Relaxed structures from a DFT study of Ti substituting for Al at the coincidence interface of Al-terminated θ-CuAl2(001) with two sheets of graphene

They can include metastable forms and reference structures, such as a clean host or a free molecule. Learned potentials proposed many of the starting structures, and made any amorphous part.

A periodic cell (Al59C80Cu30Ti), relaxed in r2SCAN+rVV10 with the first 58 atoms held:
170
Lattice="5.9905 5.9905 0 -11.981 5.9905 0 -0.4196 -0.4196 19.7198" pbc="T T T"
C -1.664 1.918 14.944
C -3.055 2.309 14.935
C 0.729 2.502 14.941
C -0.66 2.914 14.92
C -5.859 3.106 14.927
C -7.25 3.51 14.918
C -1.061 4.307 14.917
C -2.451 4.716 14.936
C -7.655 4.902 14.927
C -9.041 5.315 14.938
C -0.06 5.302 14.94
C -5.254 5.507 14.93
C 3.722 5.499 14.941
C 2.335 5.91 14.925
C -2.864 6.102 14.932
C -4.254 6.506 14.918
C -9.45 6.704 14.92
C -10.842 7.105 14.925
C 1.934 7.302 14.92
C -8.452 7.706 14.935
C 0.545 7.71 14.938
C -4.659 7.897 14.932
C -6.044 8.309 14.936
C -2.257 8.504 14.942
C -8.843 9.097 14.944
C -6.454 9.7 14.917
C -7.846 10.1 14.92
C -5.459 10.701 14.94
C -1.261 0.516 14.996
C 1.737 3.51 14.996
C -3.456 3.708 14.985
C -4.858 4.113 14.963
C 1.332 4.911 14.953
C -6.648 5.902 14.963
C -11.84 6.102 14.953
C -0.46 6.701 14.998
C -1.862 7.109 14.981
C -7.053 7.305 14.985
C -3.652 8.898 14.981
C -4.059 10.301 14.998
Cu -1.098 0.675 17.244
Cu 1.895 3.673 17.244
Cu -3.961 3.789 17.232
Cu -6.971 6.799 17.232
Cu -0.973 6.787 17.231
Cu -3.974 9.788 17.231
Al -3.086 1.701 18.49
Al -6.033 2.825 18.484
Al -0.11 2.755 18.494
Al -7.935 4.728 18.484
Al -1.942 4.727 18.487
Al 3.975 4.66 18.494
Al -10.982 5.792 18.486
Al -4.933 5.828 18.483
Al 1.022 5.769 18.486
Al -9.06 7.675 18.49
Al -3.03 7.73 18.478
Al -6.034 8.819 18.487
Al 1.438 2.107 1.086
Al -1.555 3.219 1.115
Al -5.633 5.133 1.095
Al 0.335 5.126 1.125
Al -8.628 6.227 1.084
Al -2.627 6.222 1.11
Al 3.329 6.204 1.084
Al -4.529 8.126 1.097
Al 1.464 8.118 1.119
Al -7.554 9.221 1.097
Al -1.534 9.228 1.112
Al -5.653 11.112 1.106
Cu -0.61 1.184 2.279
Cu -3.591 4.17 2.31
Cu 2.371 4.164 2.279
Cu -6.591 7.177 2.268
Cu -0.581 7.176 2.314
Cu -3.591 10.178 2.272
Al -10.557 6.226 3.447
Al -8.644 8.137 3.444
Al -5.66 9.244 3.422
Al -2.64 2.128 3.525
Al -5.644 3.235 3.496
Al 0.348 3.212 3.466
Al -7.573 5.166 3.469
Al -1.575 5.158 3.511
Al 4.374 5.179 3.491
Al -4.573 6.233 3.461
Al 1.451 6.214 3.527
Al -2.651 8.156 3.465
Cu -0.573 1.219 4.678
Cu 2.347 4.143 4.679
Cu -3.618 4.228 4.702
Cu -6.624 7.226 4.656
Cu -0.65 7.199 4.708
Cu -3.644 10.202 4.662
Al -5.682 5.162 5.827
Al -8.687 6.272 5.823
Al -4.59 8.167 5.803
Al -7.602 9.277 5.83
Al -1.579 9.26 5.84
Al -5.699 11.175 5.83
Al -4.585 2.173 5.866
Al 1.403 2.166 5.876
Al -1.569 3.215 5.867
Al 0.357 5.152 5.87
Ti 3.341 6.216 5.898
Al -2.698 6.275 5.883
Cu -6.668 7.233 7.083
Cu -3.645 10.239 7.089
Cu -0.63 1.216 7.205
Cu 2.361 4.205 7.207
Cu -3.633 4.273 7.165
Cu -0.699 7.221 7.175
Al -2.764 2.175 8.097
Al -5.664 3.264 8.15
Al -1.457 5.041 8.063
Al 4.547 5.025 8.083
Al -7.527 5.124 8.059
Al -10.536 6.277 8.127
Al -4.633 6.333 8.096
Al 1.396 6.338 8.103
Al -8.713 8.111 8.118
Al -2.794 8.172 8.081
Al 0.379 3.196 8.199
Al -5.589 9.171 8.158
C -1.181 0.498 11.624
C -0.178 1.502 11.627
C -2.978 2.295 11.619
C -4.371 2.7 11.624
C -0.582 2.894 11.625
C -1.974 3.298 11.62
C -7.171 3.493 11.632
C 1.815 3.493 11.628
C 0.422 3.898 11.625
C -4.775 4.092 11.629
C -6.168 4.496 11.634
C 2.818 4.496 11.622
C -2.379 4.691 11.615
C -3.772 5.096 11.62
C -8.968 5.29 11.613
C 0.018 5.29 11.621
C -10.361 5.695 11.613
C -1.375 5.695 11.614
C -6.572 5.888 11.623
C 2.415 5.889 11.617
C -7.965 6.293 11.614
C 1.021 6.294 11.615
C -4.175 6.488 11.62
C -5.569 6.892 11.615
C 3.417 6.892 11.621
C -10.766 7.089 11.624
C -1.78 7.088 11.623
C -3.172 7.492 11.624
C -8.37 7.687 11.615
C 0.616 7.687 11.623
C -9.763 8.091 11.627
C -0.776 8.091 11.627
C -5.974 8.285 11.607
C -7.366 8.69 11.613
C -3.575 8.884 11.619
C -4.969 9.289 11.607
C -2.573 9.888 11.621
C -7.77 10.083 11.618
C -5.374 10.682 11.616
C -6.767 11.086 11.62
Cu -1.039 0.738 19.608
Cu 1.942 3.728 19.608
Cu -4.001 3.762 19.621
Cu -6.993 6.767 19.596
Cu -1.003 6.767 19.626
Cu -4.001 9.755 19.6

A periodic cell (Al59C80Cu30Ti, net moment 0.8 μB), relaxed in r2SCAN+rVV10 with the first 58 atoms held:
170
Lattice="5.9905 5.9905 0 -11.981 5.9905 0 -0.4196 -0.4196 19.7198" pbc="T T T"
C -1.664 1.918 14.944
C -3.055 2.309 14.935
C 0.729 2.502 14.941
C -0.66 2.914 14.92
C -5.859 3.106 14.927
C -7.25 3.51 14.918
C -1.061 4.307 14.917
C -2.451 4.716 14.936
C -7.655 4.902 14.927
C -9.041 5.315 14.938
C -0.06 5.302 14.94
C -5.254 5.507 14.93
C 3.722 5.499 14.941
C 2.335 5.91 14.925
C -2.864 6.102 14.932
C -4.254 6.506 14.918
C -9.45 6.704 14.92
C -10.842 7.105 14.925
C 1.934 7.302 14.92
C -8.452 7.706 14.935
C 0.545 7.71 14.938
C -4.659 7.897 14.932
C -6.044 8.309 14.936
C -2.257 8.504 14.942
C -8.843 9.097 14.944
C -6.454 9.7 14.917
C -7.846 10.1 14.92
C -5.459 10.701 14.94
C -1.261 0.516 14.996
C 1.737 3.51 14.996
C -3.456 3.708 14.985
C -4.858 4.113 14.963
C 1.332 4.911 14.953
C -6.648 5.902 14.963
C -11.84 6.102 14.953
C -0.46 6.701 14.998
C -1.862 7.109 14.981
C -7.053 7.305 14.985
C -3.652 8.898 14.981
C -4.059 10.301 14.998
Cu -1.098 0.675 17.244
Cu 1.895 3.673 17.244
Cu -3.961 3.789 17.232
Cu -6.971 6.799 17.232
Cu -0.973 6.787 17.231
Cu -3.974 9.788 17.231
Al -3.086 1.701 18.49
Al -6.033 2.825 18.484
Al -0.11 2.755 18.494
Al -7.935 4.728 18.484
Al -1.942 4.727 18.487
Al 3.975 4.66 18.494
Al -10.982 5.792 18.486
Al -4.933 5.828 18.483
Al 1.022 5.769 18.486
Al -9.06 7.675 18.49
Al -3.03 7.73 18.478
Al -6.034 8.819 18.487
Al 1.428 2.113 1.107
Al -1.554 3.222 1.105
Al -5.63 5.129 1.083
Al 0.328 5.128 1.105
Al -8.634 6.229 1.093
Al -2.641 6.229 1.109
Al 3.324 6.213 1.101
Al -4.532 8.128 1.093
Al 1.449 8.127 1.113
Al -7.544 9.22 1.093
Al -1.535 9.227 1.111
Al -5.645 11.112 1.1
Cu -0.618 1.174 2.295
Cu -3.594 4.18 2.299
Cu 2.369 4.173 2.28
Cu -6.588 7.165 2.265
Cu -0.603 7.176 2.303
Cu -3.598 10.175 2.282
Al -8.63 8.139 3.446
Al -2.638 2.155 3.49
Al -5.631 3.212 3.497
Al 0.342 3.212 3.485
Al -7.559 5.14 3.469
Al -1.575 5.147 3.505
Al 4.412 5.132 3.48
Al -10.562 6.211 3.48
Al -4.555 6.204 3.461
Al 1.417 6.223 3.47
Al -2.634 8.142 3.477
Al -5.642 9.209 3.459
Cu -6.594 7.168 4.646
Cu -0.598 1.181 4.688
Cu -3.609 4.176 4.711
Cu 2.368 4.19 4.662
Cu -0.618 7.177 4.715
Cu -3.608 10.183 4.669
Al -5.66 5.118 5.816
Al 0.315 5.131 5.842
Al -8.659 6.246 5.849
Al 3.288 6.246 5.81
Al -4.542 8.08 5.79
Al -7.604 9.17 5.846
Al -5.702 11.072 5.827
Al 1.45 2.135 5.871
Al -4.595 2.175 5.913
Al -1.56 3.197 5.869
Al -2.626 6.189 5.904
Al -1.597 9.231 5.855
Cu -0.655 1.101 7.119
Cu 2.326 4.186 7.093
Cu -6.617 7.118 7.072
Cu -3.698 10.126 7.087
Cu -3.611 4.172 7.197
Cu -0.629 7.191 7.203
Al -2.648 2.103 8.146
Al -5.873 3.447 8.07
Al -1.395 4.954 8.089
Al 4.403 5.027 8.064
Al -10.539 6.22 8.112
Al -4.535 6.274 8.077
Al 1.484 6.277 8.094
Al -2.724 8.132 8.117
Al -5.721 9.148 8.075
Al 0.428 3.046 8.238
Al -7.794 5.264 8.247
Ti -8.654 8.127 8.237
C -1.176 0.446 11.628
C -0.173 1.449 11.626
C -2.973 2.243 11.616
C -4.367 2.648 11.617
C -0.577 2.842 11.621
C -1.969 3.247 11.617
C -7.166 3.441 11.633
C 1.819 3.443 11.616
C 0.426 3.847 11.621
C -4.77 4.04 11.624
C -6.163 4.444 11.632
C 2.823 4.446 11.619
C -2.374 4.639 11.614
C -3.767 5.044 11.619
C -8.963 5.237 11.618
C 0.022 5.239 11.618
C -10.357 5.643 11.618
C -1.37 5.643 11.614
C -6.566 5.836 11.619
C 2.419 5.838 11.62
C -7.959 6.238 11.602
C 1.026 6.242 11.612
C -4.17 6.436 11.621
C -5.563 6.84 11.611
C 3.422 6.84 11.625
C -10.763 7.035 11.617
C -1.775 7.036 11.625
C -3.167 7.439 11.629
C -8.365 7.635 11.582
C 0.621 7.636 11.616
C -9.76 8.04 11.601
C -0.772 8.04 11.626
C -5.967 8.233 11.6
C -7.36 8.639 11.591
C -3.571 8.832 11.626
C -4.964 9.237 11.61
C -2.568 9.835 11.629
C -7.766 10.033 11.612
C -5.369 10.63 11.617
C -6.762 11.035 11.621
Cu -1.042 0.737 19.618
Cu 1.948 3.73 19.612
Cu -3.998 3.766 19.61
Cu -6.996 6.764 19.596
Cu -1.008 6.766 19.614
Cu -3.997 9.758 19.607

A periodic cell (Al59C80Cu30Ti, net moment 1.3 μB), relaxed in r2SCAN+rVV10 with the first 58 atoms held:
170
Lattice="5.9905 5.9905 0 -11.981 5.9905 0 -0.4196 -0.4196 19.7198" pbc="T T T"
C -1.664 1.918 14.944
C -3.055 2.309 14.935
C 0.729 2.502 14.941
C -0.66 2.914 14.92
C -5.859 3.106 14.927
C -7.25 3.51 14.918
C -1.061 4.307 14.917
C -2.451 4.716 14.936
C -7.655 4.902 14.927
C -9.041 5.315 14.938
C -0.06 5.302 14.94
C -5.254 5.507 14.93
C 3.722 5.499 14.941
C 2.335 5.91 14.925
C -2.864 6.102 14.932
C -4.254 6.506 14.918
C -9.45 6.704 14.92
C -10.842 7.105 14.925
C 1.934 7.302 14.92
C -8.452 7.706 14.935
C 0.545 7.71 14.938
C -4.659 7.897 14.932
C -6.044 8.309 14.936
C -2.257 8.504 14.942
C -8.843 9.097 14.944
C -6.454 9.7 14.917
C -7.846 10.1 14.92
C -5.459 10.701 14.94
C -1.261 0.516 14.996
C 1.737 3.51 14.996
C -3.456 3.708 14.985
C -4.858 4.113 14.963
C 1.332 4.911 14.953
C -6.648 5.902 14.963
C -11.84 6.102 14.953
C -0.46 6.701 14.998
C -1.862 7.109 14.981
C -7.053 7.305 14.985
C -3.652 8.898 14.981
C -4.059 10.301 14.998
Cu -1.098 0.675 17.244
Cu 1.895 3.673 17.244
Cu -3.961 3.789 17.232
Cu -6.971 6.799 17.232
Cu -0.973 6.787 17.231
Cu -3.974 9.788 17.231
Al -3.086 1.701 18.49
Al -6.033 2.825 18.484
Al -0.11 2.755 18.494
Al -7.935 4.728 18.484
Al -1.942 4.727 18.487
Al 3.975 4.66 18.494
Al -10.982 5.792 18.486
Al -4.933 5.828 18.483
Al 1.022 5.769 18.486
Al -9.06 7.675 18.49
Al -3.03 7.73 18.478
Al -6.034 8.819 18.487
Al 1.431 2.107 1.119
Al -1.561 3.218 1.115
Al -5.635 5.14 1.106
Al 0.336 5.128 1.123
Al -8.634 6.223 1.11
Al -2.639 6.227 1.114
Al 3.32 6.205 1.116
Al -4.544 8.126 1.117
Al 1.443 8.132 1.12
Al -7.552 9.212 1.107
Al -1.545 9.221 1.127
Al -5.65 11.104 1.114
Cu -0.627 1.168 2.301
Cu -3.608 4.188 2.31
Cu 2.377 4.166 2.317
Cu -6.599 7.173 2.317
Cu -0.605 7.171 2.316
Cu -3.604 10.166 2.304
Al -2.653 2.147 3.497
Al -5.63 3.201 3.513
Al 0.329 3.213 3.478
Al -7.562 5.126 3.484
Al 4.418 5.122 3.503
Al -1.595 5.158 3.52
Al -10.569 6.202 3.5
Al -4.577 6.208 3.514
Al 1.41 6.205 3.508
Al -8.628 8.146 3.505
Al -2.647 8.132 3.505
Al -5.648 9.207 3.505
Cu -0.613 1.167 4.702
Cu -3.617 4.178 4.723
Cu 2.385 4.178 4.718
Cu -6.615 7.186 4.726
Cu -0.624 7.173 4.733
Cu -3.626 10.165 4.715
Al 1.431 2.149 5.803
Al -8.658 6.226 5.789
Al 3.335 6.233 5.85
Al -4.573 2.142 5.893
Al -1.558 3.2 5.853
Al -5.688 5.124 5.875
Al 0.328 5.11 5.871
Al -2.667 6.211 5.918
Al -4.587 8.132 5.878
Al -1.602 9.216 5.887
Al -5.689 11.097 5.923
Al -7.652 9.144 6.03
Cu -0.541 1.15 7.169
Cu -3.61 4.161 7.201
Cu 2.365 4.185 7.165
Cu -6.678 7.163 7.191
Cu -0.65 7.158 7.213
Cu -3.686 10.228 7.194
Al -10.1 6.651 8.031
Al -2.617 2.074 8.135
Al -5.79 3.33 8.101
Al -1.396 4.917 8.085
Al -4.586 6.244 8.134
Al 1.47 6.277 8.12
Al -2.777 8.124 8.13
Al -5.741 9.208 8.149
Al -7.635 5.184 8.202
Al 4.38 5.159 8.155
Al 0.515 3.101 8.282
Ti -8.368 8.646 9.273
C 2.155 3.012 11.365
C 0.754 3.419 11.435
C 3.162 4.021 11.378
C 2.755 5.419 11.45
C -7.616 5.799 11.435
C -8.022 7.198 11.367
C -9.419 7.604 11.374
C -7.013 8.206 11.377
C -7.421 9.603 11.4
C 0.167 1.016 11.492
C -2.637 1.814 11.532
C -4.029 2.219 11.546
C -0.241 2.413 11.487
C -1.633 2.817 11.529
C -5.824 4.013 11.538
C -2.037 4.208 11.54
C -3.428 4.612 11.55
C -8.621 4.803 11.485
C 0.357 4.809 11.484
C -10.019 5.212 11.49
C -1.033 5.212 11.528
C -6.225 5.401 11.491
C 1.363 5.816 11.478
C -3.829 6.003 11.535
C 5.157 6.005 11.505
C -5.22 6.407 11.486
C 3.757 6.412 11.504
C -10.427 6.598 11.452
C -1.436 6.605 11.549
C 0.958 7.207 11.529
C -0.434 7.608 11.549
C -5.615 7.799 11.451
C -3.23 8.398 11.536
C -4.622 8.802 11.501
C -0.837 8.999 11.546
C -2.228 9.403 11.531
C -5.03 10.201 11.502
C -6.415 10.61 11.479
C -4.431 3.609 11.552
C -2.827 7.007 11.55
Cu -1.046 0.733 19.621
Cu 1.945 3.729 19.63
Cu -4.001 3.766 19.617
Cu -6.999 6.764 19.618
Cu -1.009 6.766 19.622
Cu -4 9.752 19.614

A periodic cell (Al60C80Cu30), relaxed in r2SCAN+rVV10 with the first 58 atoms held:
170
Lattice="5.9905 5.9905 0 -11.981 5.9905 0 -0.4196 -0.4196 19.7198" pbc="T T T"
C -1.664 1.918 14.944
C -3.055 2.309 14.935
C 0.729 2.502 14.941
C -0.66 2.914 14.92
C -5.859 3.106 14.927
C -7.25 3.51 14.918
C -1.061 4.307 14.917
C -2.451 4.716 14.936
C -7.655 4.902 14.927
C -9.041 5.315 14.938
C -0.06 5.302 14.94
C -5.254 5.507 14.93
C 3.722 5.499 14.941
C 2.335 5.91 14.925
C -2.864 6.102 14.932
C -4.254 6.506 14.918
C -9.45 6.704 14.92
C -10.842 7.105 14.925
C 1.934 7.302 14.92
C -8.452 7.706 14.935
C 0.545 7.71 14.938
C -4.659 7.897 14.932
C -6.044 8.309 14.936
C -2.257 8.504 14.942
C -8.843 9.097 14.944
C -6.454 9.7 14.917
C -7.846 10.1 14.92
C -5.459 10.701 14.94
C -1.261 0.516 14.996
C 1.737 3.51 14.996
C -3.456 3.708 14.985
C -4.858 4.113 14.963
C 1.332 4.911 14.953
C -6.648 5.902 14.963
C -11.84 6.102 14.953
C -0.46 6.701 14.998
C -1.862 7.109 14.981
C -7.053 7.305 14.985
C -3.652 8.898 14.981
C -4.059 10.301 14.998
Cu -1.098 0.675 17.244
Cu 1.895 3.673 17.244
Cu -3.961 3.789 17.232
Cu -6.971 6.799 17.232
Cu -0.973 6.787 17.231
Cu -3.974 9.788 17.231
Al -3.086 1.701 18.49
Al -6.033 2.825 18.484
Al -0.11 2.755 18.494
Al -7.935 4.728 18.484
Al -1.942 4.727 18.487
Al 3.975 4.66 18.494
Al -10.982 5.792 18.486
Al -4.933 5.828 18.483
Al 1.022 5.769 18.486
Al -9.06 7.675 18.49
Al -3.03 7.73 18.478
Al -6.034 8.819 18.487
Al 1.436 2.108 1.109
Al -1.547 3.215 1.099
Al -5.63 5.133 1.089
Al 0.34 5.121 1.109
Al -8.628 6.226 1.101
Al -2.636 6.23 1.102
Al 3.328 6.206 1.109
Al -4.53 8.125 1.101
Al 1.457 8.124 1.102
Al -7.543 9.212 1.099
Al -1.533 9.225 1.109
Al -5.642 11.103 1.109
Cu -0.608 1.168 2.294
Cu -3.588 4.179 2.286
Cu 2.388 4.163 2.295
Cu -6.582 7.172 2.285
Cu -0.592 7.173 2.292
Cu -3.587 10.169 2.292
Al -2.631 2.141 3.474
Al -5.621 3.211 3.478
Al 0.36 3.202 3.483
Al -7.549 5.141 3.477
Al -1.558 5.142 3.478
Al 4.423 5.132 3.482
Al -10.549 6.202 3.477
Al -4.553 6.207 3.469
Al 1.432 6.202 3.478
Al -8.62 8.13 3.473
Al -2.625 8.136 3.476
Al -5.619 9.201 3.476
Cu -0.597 1.173 4.69
Cu -3.59 4.173 4.681
Cu 2.393 4.172 4.69
Cu -6.588 7.171 4.68
Cu -0.598 7.171 4.691
Cu -3.59 10.162 4.69
Al -4.538 2.126 5.846
Al 1.452 2.125 5.848
Al -1.538 3.225 5.839
Al -5.645 5.118 5.83
Al 0.345 5.123 5.849
Al -8.636 6.221 5.844
Al -2.649 6.219 5.846
Al 3.344 6.222 5.848
Al -4.541 8.112 5.843
Al -7.532 9.22 5.838
Al -5.64 11.108 5.848
Al -1.542 9.215 5.854
Cu -0.591 1.176 7.141
Cu -3.59 4.17 7.128
Cu 2.398 4.18 7.139
Cu -6.592 7.17 7.128
Cu -0.602 7.171 7.146
Cu -3.59 10.158 7.143
Al -2.661 2.106 8.097
Al -5.665 3.257 8.097
Al 0.325 3.254 8.099
Al -7.505 5.099 8.097
Al -1.518 5.091 8.096
Al 4.478 5.092 8.098
Al -10.487 6.25 8.095
Al -4.544 6.216 8.105
Al 1.485 6.262 8.096
Al -8.66 8.102 8.097
Al -2.706 8.058 8.088
Al -5.667 9.237 8.098
C -0.253 1.377 11.614
C -1.645 1.782 11.616
C 0.751 2.381 11.615
C -4.445 2.576 11.617
C -5.839 2.981 11.614
C -2.05 3.176 11.617
C -3.442 3.58 11.617
C 0.346 3.774 11.617
C -1.047 4.178 11.62
C -6.243 4.373 11.621
C 2.742 4.373 11.613
C -7.636 4.778 11.616
C 1.35 4.777 11.614
C -3.847 4.972 11.616
C -5.24 5.376 11.617
C 3.745 5.377 11.614
C -10.436 5.572 11.614
C -1.451 5.571 11.614
C -11.83 5.976 11.615
C -2.844 5.976 11.618
C -8.04 6.171 11.616
C 0.946 6.171 11.613
C -9.433 6.575 11.62
C -0.448 6.576 11.614
C -5.644 6.77 11.616
C 3.341 6.77 11.62
C -7.037 7.174 11.616
C 1.949 7.174 11.62
C -3.249 7.368 11.62
C -4.641 7.772 11.619
C -9.838 7.967 11.62
C -0.852 7.967 11.612
C -2.245 8.371 11.613
C -7.441 8.567 11.616
C -8.835 8.971 11.615
C -5.045 9.166 11.615
C -6.438 9.57 11.619
C -2.649 9.765 11.613
C -4.041 10.169 11.614
C -6.842 10.963 11.618
Cu -1.041 0.73 19.618
Cu 1.95 3.729 19.619
Cu -3.998 3.766 19.607
Cu -6.995 6.763 19.605
Cu -1.005 6.763 19.612
Cu -3.997 9.755 19.612

A slab (Al59C80Cu30Ti), relaxed in r2SCAN+rVV10 with the first 58 atoms held:
170
Lattice="5.9905 5.9905 0 -11.981 5.9905 0 0 0 29.23" pbc="T T F"
C -1.664 1.918 9.841
C -3.055 2.309 9.832
C 0.729 2.502 9.838
C -0.66 2.914 9.816
C -5.859 3.106 9.823
C -1.061 4.307 9.814
C -2.451 4.716 9.832
C -7.655 4.902 9.823
C 1.332 4.911 9.85
C -9.041 5.315 9.835
C -0.06 5.302 9.836
C -5.254 5.507 9.826
C 3.722 5.499 9.838
C 2.335 5.91 9.822
C -11.84 6.102 9.85
C -2.864 6.102 9.829
C -4.254 6.506 9.815
C -9.45 6.704 9.817
C -10.842 7.105 9.822
C 1.934 7.302 9.817
C -8.452 7.706 9.832
C 0.545 7.71 9.835
C -4.659 7.897 9.829
C -6.044 8.309 9.832
C -2.257 8.504 9.838
C -8.843 9.097 9.841
C -1.26 9.5 9.814
C -6.454 9.7 9.814
C -7.846 10.1 9.816
C -5.459 10.701 9.836
C 1.737 3.51 9.893
C -3.456 3.708 9.882
C -4.858 4.113 9.86
C -6.648 5.902 9.86
C 4.729 6.506 9.893
C -0.46 6.701 9.895
C -1.862 7.109 9.878
C -7.053 7.305 9.882
C -3.652 8.898 9.878
C -4.059 10.301 9.895
Cu -1.098 0.675 12.141
Cu 1.895 3.673 12.141
Cu -3.961 3.789 12.129
Cu -6.971 6.799 12.129
Cu -0.973 6.787 12.128
Cu -3.974 9.788 12.128
Al -3.086 1.701 13.387
Al -0.11 2.755 13.391
Al -7.935 4.728 13.38
Al -1.942 4.727 13.384
Al 3.975 4.66 13.391
Al -10.982 5.792 13.383
Al -4.933 5.828 13.38
Al 1.022 5.769 13.383
Al -9.06 7.675 13.387
Al -3.03 7.73 13.375
Al -6.034 8.819 13.384
Al -0.043 8.815 13.38
C 1.131 1.177 6.485
C -0.263 1.581 6.486
C 2.133 2.18 6.486
C -3.063 2.376 6.486
C -4.456 2.779 6.486
C -0.666 2.974 6.485
C -2.06 3.378 6.485
C 1.73 3.573 6.487
C 0.336 3.977 6.486
C -4.86 4.173 6.486
C 4.126 4.173 6.485
C -6.253 4.576 6.486
C 2.733 4.576 6.486
C -2.464 4.772 6.486
C -3.857 5.175 6.486
C 5.129 5.175 6.487
C -9.053 5.371 6.486
C -0.067 5.371 6.487
C -10.446 5.774 6.485
C -1.461 5.774 6.487
C -6.657 5.97 6.487
C 2.329 5.97 6.485
C -8.05 6.373 6.486
C 0.936 6.373 6.485
C -4.261 6.569 6.486
C 4.725 6.569 6.487
C -5.654 6.972 6.486
C 3.332 6.972 6.486
C -1.864 7.168 6.488
C -3.258 7.571 6.487
C -8.454 7.767 6.486
C 0.532 7.767 6.486
C -0.862 8.17 6.486
C -6.058 8.366 6.486
C -7.451 8.769 6.485
C -3.662 8.965 6.488
C -5.055 9.368 6.487
C -1.265 9.564 6.485
C -2.659 9.968 6.486
C -5.459 10.762 6.486
Cu -1.037 0.723 14.524
Cu 1.95 3.735 14.512
Cu -3.994 3.769 14.499
Cu -6.987 6.761 14.499
Cu -1.001 6.764 14.504
Cu -4.002 9.758 14.517
Al 1.019 1.691 15.728
Al -1.959 2.781 15.702
Al -6.047 4.71 15.689
Al -0.081 4.699 15.706
Al -9.042 5.81 15.723
Al -3.061 5.83 15.702
Al 2.926 5.774 15.741
Al -4.963 7.721 15.733
Al 1.059 7.698 15.703
Al -7.967 8.786 15.705
Al -1.963 8.812 15.708
Al -6.064 10.68 15.734
Cu -1.019 0.727 16.932
Cu 1.97 3.747 16.91
Cu -3.99 3.764 16.889
Cu -6.995 6.752 16.903
Cu -1.001 6.768 16.891
Cu -4.024 9.753 16.928
Al -3.013 1.724 18.091
Al -0.042 2.804 18.089
Al -7.94 4.735 18.084
Al -1.957 4.735 18.064
Al -10.918 5.832 18.093
Al -4.956 5.787 18.065
Al 1.019 5.794 18.069
Al -3.036 7.748 18.091
Al -8.985 7.759 18.139
Al -0.028 8.799 18.066
Al 4.016 4.685 18.158
Al -6.055 8.79 18.154
Cu -0.953 0.804 19.322
Cu -3.968 3.753 19.268
Cu 1.948 3.816 19.325
Cu -6.929 6.718 19.323
Cu -1.01 6.784 19.269
Cu -3.948 9.806 19.318
Al -1.904 2.866 20.449
Al -3.061 5.837 20.422
Al 1.076 7.685 20.418
Al 1.095 1.784 20.5
Al -5.977 4.705 20.464
Al -0.058 4.777 20.469
Al 3 5.779 20.503
Al -8.96 5.857 20.503
Al -4.96 7.763 20.498
Al -1.892 8.843 20.453
Al -6.012 10.725 20.487
Ti -7.989 8.765 20.581
Cu -3.946 3.754 21.689
Cu -1.005 6.805 21.693
Cu -0.935 0.874 21.768
Cu -3.882 9.817 21.765
Cu 1.993 3.824 21.872
Cu -6.922 6.755 21.862
Al -3.068 1.683 22.668
Al -0.184 3.048 22.721
Al -7.701 4.579 22.718
Al 4.179 4.76 22.719
Al -9.202 7.546 22.739
Al -3.075 7.691 22.675
Al -5.976 8.925 22.724
Al -2.057 4.875 22.79
Al -4.87 5.767 22.759
Al 0.998 5.871 22.766
Al 0.114 8.693 22.788
Al -11.043 5.689 22.884
